Calculated properties

Hf6NiSe2 (space group P-62m), (10-10) surface plane, 19.0 Å slab
functional: DFT-HSE06
calculated E_gap: 0.0 eV

Ag4Au2Cu (space group Immm)
functional: EAM (force field)
θD from the mean sound velocity: 220.3 K

CuGeAsS (space group R3m)
functional: DFT-PBEsol
N(E) within ~0.2 eV of EF: 0.087 states/eV per atom
VRH shear modulus G: 35.92 GPa
VRH Young's modulus: 93.47 GPa
single-crystal elastic constant C11: 132.3 GPa
single-crystal elastic constant C12: 61.17 GPa
single-crystal elastic constant C13: 40.09 GPa

zinc-blende ZnSe (space group F-43m), Ge substituting for Se, 1 in 16
functional: DFT-r2SCAN
substitution energy E_sub: 4.2 eV

RbBrCl2 (space group R-3m), neutral Rb vacancy defect (Vac_Rb), relative to the pure elements, supercell of 48 atoms
functional: mBEEF
remark: doubtful: it includes the strain energy of another functional's geometry
energy of formation: 5.4 eV

IrPTe (space group P2_1/c)
functional: DFT-HSE06
remark: doubtful: it includes the strain energy of another functional's geometry
enthalpy of formation: -0.7 eV per atom

Mg3ScNi4 (space group P4/mmm), (110) surface plane, 10.9 Å slab
functional: DFT-HSE06
calculated E_gap: 0.0 eV

AgCuAl4 (space group P3m1), (11-20) surface, 5.7 Å film
functional: r2SCAN+rVV10
remark: doubtful: the cells may differ in a second way, such as a distortion that only some of them made, so their differences needn't come from the stated change
work function: 4.4 eV

In3Ga2P4As (space group I-4m2), Te-on-As substitution (Te_As), 1 out of 5
functional: mTASK
calculated widest band gap in the vicinity of the Fermi level: 1.708 eV
calculated HOMO-LUMO energy gap ΔEHL: 0.000 eV

InGa3P2As2 (space group Pmm2), neutral H at an interstitial site (H_i), relative to the pure elements, supercell of 32 atoms
functional: DFT-HSE06
remark: doubtful: it includes the strain energy of another functional's geometry
energy of formation: 2.1 eV

Al4PAsSb2 (space group R3m), Ge-on-Al substitution (Ge_Al) (next to 1 As and 3 P), 1 out of 16
functional: DFT-r2SCAN
remark: doubtful: the moment doesn't fit the electron count, so bands are partly filled on this k-mesh
calculated HOMO-LUMO energy gap ΔEHL: 0.000 eV

α-PbO2-type SnO2 (space group Pbcn), (110) surface plane, 3.7 Å slab
functional: BEEF-vdW
remark: doubtful: it includes the strain energy of another functional's geometry
surface energy: 1.2 J/m^2

HfSnS3Se (space group Imm2), (110) surface, 15.6 Å film
functional: DFT-PBEsol
ionization energy: 6.0 eV

ScBiRu2O6 (space group R3), Al substituting for Sc, 1 in 4
functional: DFT-HSE06
remark: doubtful: it includes the strain energy of another functional's geometry
substitution energy E_sub: 2.3 eV

Mg5Sc3 (space group I4/mmm), (100) surface plane, 12.6 Å slab
functional: MVS
N(E) within ~0.2 eV of EF: 0.879 states/eV per atom

Cs2CaCdI6 (space group P-3m1), (10-10) surface plane, 7.1 Å slab
functional: DFT-HSE06
calculated E_gap: 3.7 eV

Be6Cd2Zn4Te11Br (space group Cm), middle dopant–dopant configuration
functional: DFT-r2SCAN
d_min(Br–Br): 5.828 Å

Sc13Ag13SO25 (space group R3)
functional: RS-DDH
calculated widest band gap in the vicinity of the Fermi level: 3.772 eV
calculated HOMO-LUMO energy gap ΔEHL: 3.772 eV

RbHS (space group Cmcm), neutral Rb vacancy defect (Vac_Rb), supercell size: 24 atoms
functional: MS0
total spin moment per cell: 0.999 μB
largest on-site spin moment: 0.086 μB

CsKNa2TeSe (space group Pm)
functional: MACE-MPA-0 (machine-learned potential)
cell volume per atom: 35 Å³/atom

InGa3N2As2 (space group Pm)
functional: DFT (LDA)
N(E) within ~0.4 eV of EF: 0.108 states/eV per atom

Co2AsTe2 (space group P6_3/mmc), free-standing 2D crystal, 2-layer slab
functional: r2SCAN+D3(BJ)
N(E) within ~0.2 eV of EF: 0.440 states/eV per atom

Zr5Ti3N8 (space group P2/m), neutral Ti antisite on the Zr site (Ti_Zr) (site 3 of 3), relative to the pure elements, supercell of 32 atoms
functional: BEEF-vdW
remark: doubtful: it includes the strain energy of another functional's geometry
energy of formation: 0.2 eV

BaSrZnAl (space group R3m)
functional: DFT-HSE06
N(E) within ~0.4 eV of EF: 0.789 states/eV per atom